r²SCAN run on monoclinic Cu4Al (P21/m) finished: permittivity at 633 nm (ε1) = -18, permittivity at 633 nm (ε2) = 7.0
r²SCAN run on monoclinic Pt19Ge12 (C2) finished: mean Bader basin volume (Pt) = 19.0 Å³, mean Bader basin volume (Ge) = 12.9 Å³
r²SCAN run on orthorhombic Gd2UO6 (Immm) finished: electrons per atom (filled shells, U 5f) = 2.4, band centre from the valence band top (filled shells, U 5f) = -2.01 eV, electrons per atom (filled shells, O 2p) = 4.7, band centre from the valence band top (filled shells, O 2p) = -2.28 eV
r2SCAN with spin–orbit coupling run on Ba2Sr2P2O (I4/mmm) finished: valence spin splitting = 0.00 meV, valence spin splitting coefficient α = 0.00 eV Å, conduction spin splitting = 0.00 meV, conduction spin splitting coefficient α = 0.00 eV Å
r²SCAN run on cubic Ba2PtCmO6 (Fm-3m) finished: sizes of spin moments (with spin-orbit coupling, Cm) = 5.67 μB, net spin moment (with spin-orbit coupling) = 5.92 μB per formula unit
r2SCAN with spin–orbit coupling run on triclinic TlAuI6 (P-1) finished: valence spin splitting = 0.00 meV, valence spin splitting coefficient α = 0.00 eV Å, conduction spin splitting = 0.00 meV, conduction spin splitting coefficient α = 0.00 eV Å
r²SCAN run on tetragonal FePd7 (I4/mmm) finished: elastic constant (C11) = 238 GPa, elastic constant (C12) = 159 GPa, elastic constant (C13) = 156 GPa, elastic constant (C33) = 243 GPa, elastic constant (C44) = 90.1 GPa, elastic constant (C66) = 90.9 GPa
r²SCAN run on tetragonal YbPdAuSi2 (I-4m2) finished: reflectance (450 nm) = 38 %, reflectance (550 nm) = 48 %, reflectance (633 nm) = 53 %, reflectance (650 nm) = 56 %
r²SCAN run on orthorhombic ScAg3 (Pmmn) finished: states at the Fermi level per eV per atom of its element (Sc 3d) = 0.97, states at the Fermi level per eV per atom of its element (Ag 4d) = 0.041
r2SCAN shifted to the HSE06 gap run on SrAlOsO5 (C2/c) finished: calculated onset above band gap = 0.20 eV, onset of direct absorption at 10 per μm = 2.72 eV, direct absorption at 589 nm = 0.00 per μm, efficiency of an ideal solar cell 0.5 μm thick by direct absorption = 8.0 %
r²SCAN run on tetragonal La8Si5As (I-4) finished: interband ε2 (0.5 eV) = 18, interband ε2 (0.75 eV) = 26, interband ε2 (1 eV) = 24, interband ε2 (1.25 eV) = 23, interband ε2 (1.5 eV) = 19, interband ε2 (2 eV) = 14
r²SCAN run on V4WMn5 (P4/mmm) finished: states at the Fermi level = 0.60 per eV per atom
r²SCAN run on orthorhombic Lu2TiO5 (Pnma) finished: nearest neighbours (Ti–O) = 1.86 Å, nearest neighbours (Lu–O) = 2.12 Å
r²SCAN run on Zr3Rh2Si3 (Cmcm) finished: permittivity at 633 nm (ε1) = 4.9, permittivity at 633 nm (ε2) = 19
r2SCAN+U run on hexagonal Pu3Cl3F5 (P-62m) finished: states at the Fermi level per eV per atom of its element (Pu 6d) = 0.027, states at the Fermi level per eV per atom of its element (Pu 5f) = 3.02, states at the Fermi level per eV per atom of its element (Cl 3p) = 0.026, states at the Fermi level per eV per atom of its element (F 2p) = 0.023
r²SCAN run on orthorhombic CsNaC2 (Pbcm) finished: mean Bader basin volume (Cs) = 39.1 Å³, mean Bader basin volume (Na) = 9.5 Å³, mean Bader basin volume (C) = 22.4 Å³